Computed values

MnIrB (Cmcm), (010) face / DFT-r2SCAN / vacuum work function 4.18 eV
Y5Ir4Ge10 (P4/mbm) / DFT-r2SCAN / ρ_calc 8.86 g/cm3 / E_compound − E_competing phases 4 meV per atom / cohesive energy of the solid 5.47 eV atom⁻¹ / density of states at the Fermi energy 0.35 per eV per atom